Simulation summary

r2SCAN run on Ni2GaAl (P4/mmm, tetragonal) finished: DOS within ~0.2 eV of EF = 0.418 states/eV per atom, ⟨vF⟩ = 7.095 10⁵ m/s, ħω_p (directional average) = 7.249 eV, free-carrier plasma energy in the ab plane = 7.408 eV, intraband plasma energy for polarisation parallel to the c axis = 6.920 eV, product of resistivity and electron mean free path, averaged over directions = 7.329 10⁻¹⁶ Ω m²
v2-sregTM run on LiAl3As2Se2 (P-4m2) finished: me* = 0.37 m0
HSE06 run on Au3Ag2 (C2/m, monoclinic), at 2 GPa finished: DOS within ~0.2 eV of EF = 0.214 states/eV per atom
PBEsol run on ZnTe (P6422) finished: calculated smallest valence-to-conduction band gap at the same k-point = 0.451 eV [lab value: ZnTe (cubic, F-43m): band gap = 2.2 eV (298 K)]